First-principles data

- TaNb2Mo in P4/mmm: DFT (r2SCAN) resistivity times mean free path along worst axis 5.64 ×10⁻¹⁶ Ω m²
- titanium nickel boride TiNiB3 in #63: DFT (r2SCAN) bulk modulus 260 GPa
- AsP3 in #6: r2SCAN+rVV10 hole mass (at 8° from the normal to the bc plane) 0.18 m_e, hole mass (at 8° from c) 1.1 m_e, hole mass (along b) 1.4 m_e
- bismuth tungsten oxide Bi2WO6 in #136: hybrid DFT (HSE06) calculated band gap 2.4 eV